DFT results

According to r2SCAN, Na2Sn4Sr (space group C2/c) has a density of 4.75 g/cm3, a decomposition energy (negative if stable) of 15 meV per atom, a cohesive energy Ec of 2.81 eV per atom and an electronic density of states at the Fermi level N(EF) of 0.07 per eV per atom.

At the r2SCAN+rVV10 level, monoclinic strontium monoaluminate shows a density of 3.60 g/cm3, a decomposition energy (negative if stable) of -1 meV per atom and a cohesive energy Ec of 6.33 eV per atom.

At the r2SCAN level, SrPtIn (space group Pnma) shows a density of 8.98 g/cm3, a decomposition energy (negative if stable) of -17 meV per atom, a cohesive energy Ec of 4.17 eV per atom and an electronic density of states at the Fermi level N(EF) of 0.48 per eV per atom.

At the r2SCAN+U level, Li3Cu2W4O16 (space group P1) shows a density of 6.88 g/cm3 and a decomposition energy (negative if stable) of 56 meV per atom.

According to r2SCAN+U, Li4MnNi3O16P4 (space group Pm) has a density of 3.77 g/cm3 and a decomposition energy (negative if stable) of 4 meV per atom.

According to r2SCAN+rVV10, scheelite-type yttrium vanadate (space group I41/a) has a density of 4.83 g/cm3, a decomposition energy (negative if stable) of 8 meV per atom and a cohesive energy Ec of 6.77 eV per atom. Measurements on YVO4 (I41/amd) find a density of 4.22 g/cm³ (298 K).

At the r2SCAN level, Mn2Co4GaGe (space group R-3m) shows a density of 8.85 g/cm3, a decomposition energy (negative if stable) of -6 meV per atom, a cohesive energy Ec of 4.25 eV per atom and an electronic density of states at the Fermi level N(EF) of 0.44 per eV per atom.

According to r2SCAN+rVV10, BaPd3Sb2 (space group C2/m) has a density of 8.37 g/cm3, a decomposition energy (negative if stable) of 47 meV per atom, a cohesive energy Ec of 4.25 eV per atom and an electronic density of states at the Fermi level N(EF) of 0.45 per eV per atom.